r²SCAN with independent particles and G0W0's gap, at 589 nm run on lutetium stannate [#227], gap: G0W0, wavelength: 589, thickness: 500 finished: refractive index at 589 nm (for photon energies below the direct gap) = 1.95, birefringence Δn at 589 nm for a photon energy below the direct gap = 0.000